{"compound": "PaOs₃B (111) surface", "space_group": "#221", "method": "r²SCAN+rVV10", "surface energy [J/m2]": 2.91}
{"compound": "ErZr2TaRu4", "space_group": "P4/mmm", "system": "(312) surface", "method": "r2SCAN", "surface energy [J/m2]": 2.26}
{"compound": "MgNiO₂ (001) surface", "space_group": "#129", "method": "r²SCAN+U", "surface energy [J/m2]": 1.01}
{"compound": "Tl₄SrTe₃ (100) surface", "space_group": "#140", "method": "r2SCAN", "surface energy [J/m2]": 0.29}
{"compound": "BaSr3W4O4N8", "space_group": "P1", "system": "(010) surface", "method": "r2SCAN", "surface energy [J/m2]": 1.85}
{"compound": "Ga₅P₃Se₃ (010) surface", "space_group": "#7", "method": "r²SCAN+rVV10", "surface energy [J/m2]": 0.50}
{"compound": "L10 NiPt (001) surface", "method": "r2SCAN", "surface energy [J/m2]": 2.37}
{"compound": "CsGaBr4", "space_group": "Pnma", "system": "(001) surface", "method": "r2SCAN", "surface energy [J/m2]": 0.06}